Compound, System, Theory, Remark, Result
the reaction Al(CH3)2Cl* → Al(CH3)2* + Cl* on Al-terminated Al3Ti(110) precovered with 10.0 Cl per nm², 1.4 nm² cell, rev-vdW-DF2, this method missed its lab check on clean surfaces' barriers; the surface itself rearranges; counts from the reactant's rearranged layer; may include a further rebuilding of the surface, energy of the transition state relative to the gas-phase reactant 2.45 eV
reaction WH2Cp2* → WHCp2* + H* on W(110), -, RPBE//rev-vdW-DF2, it probably has a faster way to split, energy of the transition state relative to the gas-phase reactant -2.59 eV
the reaction HBr* → Br* + H* on Si-terminated tetragonal MoSi2(112) precovered with 6.5 Br per nm², 1.24 nm² cell, r2SCAN+rVV10//rev-vdW-DF2, the same calculation in rev-vdW-DF2 missed its lab check on clean surfaces' barriers; the layer has a lower arrangement that the search missed; the surface itself rearranges, "energy of the transition state relative to the gas-phase reactant 0.05 eV; energy of the transition state less that on the clean surface, both relative to the gas 0.29 eV"
reaction Ru(Me-amd)2(CO)2* → Ru(Me-amd)(CO)2* + Me-amd* on Ru(0001) precovered with 15.7 Zn per nm², "1.59 nm² cell, Me-amd: N,N'-dimethylacetamidinate", RPBE//rev-vdW-DF2, DFT didn't follow the whole path, energy of the transition state relative to the gas-phase reactant 1.84 eV
bond cleavage in HCOOH* yielding HCOO* and H* on the (111) facet of Ir after preadsorption of 1.9 C5H4Et per nm², 1.61 nm² cell, optB88-vdW//rev-vdW-DF2, the same calculation in rev-vdW-DF2 missed its lab check on clean surfaces' barriers; any barrier to entering the layer is left out, energy of the transition state relative to the gas-phase reactant -0.48 eV
reaction Ti(CH3CH(CH3)O)4* → Ti(CH3CH(CH3)O)3(CH3C(CH3)O)* + H* on Si-terminated C54-TiSi2(111) precovered with 17.6 Ti per nm², 1.82 nm² cell, rev-vdW-DF2, "this method missed its lab check on clean surfaces' barriers; the surface itself rearranges; only an estimate, as no saddle converged", "energy of the transition state relative to the gas-phase reactant -4.96 eV; energy of the transition state less that on the clean surface, both relative to the gas -4.19 eV"
reaction SiH3Cl* → SiH2Cl* + H* on Si-terminated CoSi2(111) precovered with 2.7 Me-amd per nm², "1.49 nm² cell, Me-amd: N,N'-dimethylacetamidinate", r2SCAN+rVV10//rev-vdW-DF2, the same calculation in rev-vdW-DF2 missed its lab check on clean surfaces' barriers; the layer has a lower arrangement that the search missed; any barrier to entering the layer is left out; DFT didn't follow the whole path, energy of the transition state relative to the gas-phase reactant -0.19 eV
reaction MoHCp(CO)3* → MoCp(CO)3* + H* on Mo(110) precovered with 1.7 (Cp) per nm², 1.75 nm² cell, rev-vdW-DF2, this method missed its lab check on clean surfaces' barriers, energy of the transition state relative to the gas-phase reactant -5.63 eV
reaction AlH3(N(CH3)3)* → AlH2(N(CH3)3)* + H* on Rh(111) precovered with 2.5 Me-amd per nm², "1.57 nm² cell, Me-amd: N,N'-dimethylacetamidinate", r2SCAN+rVV10//rev-vdW-DF2, the same calculation in rev-vdW-DF2 missed its lab check on clean surfaces' barriers; the slab's lower magnetic state isn't used, energy of the transition state relative to the gas-phase reactant -3.70 eV
reaction Co(tmeda)Cl2* → Co(CH3N(CH2)CH2CH2N(CH3)CH3)Cl2* + H* on Co/Si-terminated CoSi(100) precovered with 14.1 Si per nm², "1.56 nm² cell, tmeda: tetramethylethylenediamine", optB88-vdW//rev-vdW-DF2, the same calculation in rev-vdW-DF2 missed its lab check on clean surfaces' barriers; the surface itself rearranges, energy of the transition state relative to the gas-phase reactant -0.68 eV
SiH2I2* dissociating to SiHI2* + H* on Ni/Si-terminated NiSi(111) at 1.3 iPr-amd/nm², "1.54 nm² cell, iPr-amd: N,N'-diisopropylacetamidinate", r2SCAN+rVV10//rev-vdW-DF2, the same calculation in rev-vdW-DF2 missed its lab check on clean surfaces' barriers; any barrier to entering the layer is left out; the top lies below the separated reactants or products, energy of the transition state relative to the gas-phase reactant -0.75 eV
reaction TiCpCl3* → TiCl3* + (Cp)* on Al-terminated γ-TiAl(110) precovered with 6.6 H per nm², 1.37 nm² cell, optB88-vdW//rev-vdW-DF2, "the same calculation in rev-vdW-DF2 missed its lab check on clean surfaces' barriers; counts from the reactant's rearranged layer; the top may be too high, as its layer is in a higher form than the reactant's; DFT didn't follow the whole path", energy of the transition state relative to the gas-phase reactant -0.86 eV
reaction Cu(Me-amd)* → Cu* + Me-amd* on Al-terminated θ-CuAl2(001) precovered with 2.2 Me-amd per nm², "1.83 nm² cell, Me-amd: N,N'-dimethylacetamidinate", rev-vdW-DF2, this method missed its lab check on clean surfaces' barriers; the layer has a lower arrangement that the search missed; the saddle has no imaginary mode on a rigid slab; the surface itself rearranges; any barrier to entering the layer is left out, energy of the transition state relative to the gas-phase reactant -4.17 eV
the reaction SiH2Cl2* → SiHCl2* + H* on Si-terminated PtSi(011) (axes b < a < c) precovered with 5.1 F per nm², 1.58 nm² cell, optB88-vdW//rev-vdW-DF2, the same calculation in rev-vdW-DF2 missed its lab check on clean surfaces' barriers; any barrier to entering the layer is left out, energy of the transition state relative to the gas-phase reactant 0.11 eV
Si2H6* → SiH3SiH2* + H* step on Si-terminated TaSi2(10-12) at a CH3 precoverage of 7.9 nm⁻², 1.53 nm² cell, rev-vdW-DF2, "this method missed its lab check on clean surfaces' barriers; the layer has a lower arrangement that the search missed; the layer rearranges into a higher form than its reference, and a lower one may exist; the barrier may be too low, as DFT didn't follow the whole path; any barrier to entering the layer is left out", energy of the transition state relative to the gas-phase reactant -0.16 eV
the reaction AlI3* → AlI2* + I* on Al/Ni-terminated NiAl(110) precovered with 3.7 (Cp) per nm², 1.64 nm² cell, optB88-vdW//rev-vdW-DF2, "the same calculation in rev-vdW-DF2 missed its lab check on clean surfaces' barriers; the barrier may be too high, as the path starts above the reactants' lowest state; the saddle has no imaginary mode on a rigid slab; any barrier to entering the layer is left out", energy of the transition state relative to the gas-phase reactant -0.09 eV
HCl* → Cl* + H* step on Si-terminated NiSi2(111) carrying a preadsorbed chlorine density of 5.2 per nm², 1.15 nm² cell, RPBE//rev-vdW-DF2, any barrier to entering the layer is left out, energy of the transition state relative to the gas-phase reactant 0.51 eV
elementary step SiH2Cl2* → SiHCl2* + H* on the Si termination of Mo3Si(110) at 14.8 nm⁻² F precoverage, 1.35 nm² cell, rev-vdW-DF2, this method missed its lab check on clean surfaces' barriers; the layer has a lower arrangement that the search missed; the surface itself rearranges; counts from the reactant's rearranged layer; may include a further rebuilding of the surface, energy of the transition state relative to the gas-phase reactant 1.15 eV
surface reaction Rh(CH2CHCH2)(CO)2(ads) → Rh(CH2CHCH)(CO)2(ads) + H(ads) on Al/Rh-terminated RhAl(110) with 15.8 Rh adatoms per nm², 1.01 nm² cell, RPBE//rev-vdW-DF2, -, "energy of the transition state relative to the gas-phase reactant -1.45 eV; energy of the transition state less that on the clean surface, both relative to the gas -1.33 eV"
the reaction AlH(CH3)2* → AlH(CH3)* + CH3* on Al-terminated Al3Ta(110) precovered with 5.7 I per nm², 1.4 nm² cell, rev-vdW-DF2, "this method missed its lab check on clean surfaces' barriers; the layer rearranges into a higher form than its reference, and a lower one may exist; any barrier to entering the layer is left out; only an estimate, as no saddle converged; further bonds break past the saddle", energy of the transition state relative to the gas-phase reactant -1.16 eV
the reaction AlCl3* → AlCl2* + Cl* on Al/Sc-terminated Al3Sc(111) precovered with 16.4 Al per nm², 1.16 nm² cell, optB88-vdW//rev-vdW-DF2, the same calculation in rev-vdW-DF2 missed its lab check on clean surfaces' barriers; the surface itself rearranges; further bonds break past the saddle, "energy of the transition state relative to the gas-phase reactant -1.42 eV; energy of the transition state less that on the clean surface, both relative to the gas 0.33 eV"
reaction Zn(iPr-amd)(C2H5)* → Zn(iPr-amd)* + C2H5* on Cu(111), "iPr-amd: N,N'-diisopropylacetamidinate", RPBE//rev-vdW-DF2, -, energy of the transition state relative to the gas-phase reactant 1.44 eV
AlI3* → AlI2* + I* on Al/Ir-terminated IrAl(110) with 2.9 preadsorbed PF3 per nm², 1.02 nm² cell, rev-vdW-DF2, "this method missed its lab check on clean surfaces' barriers; the saddle has no imaginary mode on a rigid slab; the layer rearranges into a higher form than its reference, and a lower one may exist", "energy of the transition state relative to the gas-phase reactant -2.66 eV; energy of the transition state less that on the clean surface, both relative to the gas 0.57 eV"
NbF5* → NbF4* + F* step on Si-terminated NbSi2(10-12) at a N(CH3)2 precoverage of 3.3 nm⁻², 1.53 nm² cell, RPBE//rev-vdW-DF2, the surface itself rearranges; the search may have missed a lower arrangement of the layer; the top lies below the separated reactants or products, "energy of the transition state relative to the gas-phase reactant 0.84 eV; energy of the transition state less that on the clean surface, both relative to the gas 0.21 eV"